Simulation summary

Task: estimate the LDA result for polar orthorhombic (Pca21) HfO2 with La on 6.25% of the cation sites and V on 6.25% of the cation sites (stress-free, one quasi-random Hf28La2V2O64 cell, uniform polarization reversal with oxygen crossing the cation planes, through Pbcm) (remark: not checked against measurements).
Answer: ferroelectric switching barrier 121.9 meV per formula unit, energy difference between the reversed and initial states at fixed dopant positions 11.7 meV per formula unit and c-axis spontaneous polarization, half the polarization change on switching 73.2 μC cm⁻²

Q: What does RPBE-D3//r2SCAN+rVV10 give for MeOH adsorbed on AlN(0001), with OH on three in four of the top Al atoms and H2O on the rest (adsorbed as the whole molecule, 1.00 per square nanometre) (remark: not checked against measurements; the slab has an unscreened polarization field; the surface is metastable, as it has a lower form)?
A: The adsorbate binding energy E$_{b}$ (more negative = stronger binding) is -0.65 eV.

Task: estimate the r2SCAN result for an N-decorated regular C-C bond near the interface of SiO$_{2}$ on polar 4H-SiC faces, model 4 (interface 1 (SiO$_{2}$ on the silicon face, (0001), of 4H-SiC), 1.1 Å into the 4H-SiC) (remark: one site in one model; the passivant doesn't stay bonded at the defect; the defect moves or rebonds away from this site; includes a wider rearrangement of the stack; not checked against measurements).
Answer: binding energy of N relative to a free N atom (positive if bound), charge state 0 before and after binding 3.75 eV, binding energy relative to an isolated N atom (positive if bound) with the Fermi level at the 4H-SiC valence band maximum 4.87 eV and binding energy with respect to free atomic nitrogen for a mid-gap Fermi level in 4H-SiC (positive means favourable) 3.75 eV

Q: What does r2SCAN+rVV10 give for 1L Ga$_{2}$Se$_{2}$Te (α-In$_{2}$Se$_{3}$ prototype, bottom→top Se-Ga-Te-Ga-Se) (polar starting point (bottom metal in tetrahedra, top metal in octahedra), relaxed) (remark: not checked against measurements; rough, as the gap is nearly or fully closed; the polar form is unstable; another form is lower than the polar one)?
A: The thickness t between the top and bottom planes of atoms is 6.63 Å, the height of the central anion above the average metal height is 0.380 Å, the vertical electric polarisation P_2D (upwards taken as positive) is -9.63 pC/m and the ΔV (vacuum above minus vacuum below) is -1.088 V.

Task: estimate the HSE06 result for an O vacancy near the interface of amorphous ZrO2 on amorphous Al2O3 (0.0 Å into the amorphous Al2O3 from interface 1, at a site bonded to 2 Al + 1 Zr) (remark: one site in one model; this method missed its lab check).
Answer: isotropic 91Zr hyperfine parameter at the most spin-polarized atom in charge state +1 -44.8 MHz

Q: What does r2SCAN on HSE06 geometries give for a Zr dopant on a Hf site complexed with a Sc dopant on a Hf site in orthorhombic HfO$_{2}$ in Pca2$_{1}$, No. 29 (charge 0, spin 1/2, about C1 symmetry, nucleus: Hf with 7 O at 2.02 to 2.25 Å, 2.25 Å from the atom with the most spin) (remark: the electron may be partly the host's own; the isotropic part lacks core polarization)?
A: The isotropic hyperfine coupling constant of ¹⁷⁷Hf is -14.8 MHz and the ¹⁷⁷Hf anisotropic hyperfine parameter b (A∥ = a + 2b) is -0.64 MHz.

Q: What does r2SCAN give for diffusion of the pair of substitutional S and a vacancy on Si sites along the coincidence interface of tetragonal MoSi2(110) with bcc Ta(110) (commensurate 3:7 supercell, rotated 24.7°, with Ta strained 1.4%/-3.1%) (remark: this method missed its lab check; an idealized interface)?
A: The segregation energy referenced to the identical defect in bulk MoSi$_{2}$ (negative values favor segregation) is -1.48 eV.

Task: estimate the r2SCAN result for an O atom (bonded to 2 Ga and 1 Zn; 3.36 Å from the defect) at an O vacancy (charge +2; the missing O was bonded to 1 In, 1 Ga and 1 Zn; nearest metals Zn at 2.5 Å, In at 2.8 Å, Ga at 2.9 Å, Ga at 3.2 Å and Zn at 3.3 Å) in amorphous 1:2:1 indium-gallium-zinc oxide (remark: such values missed their lab check; a learned potential made the glass).
Answer: NQCC C_Q for ¹⁷O 4.49 MHz and asymmetry parameter of the nuclear quadrupole interaction 0.62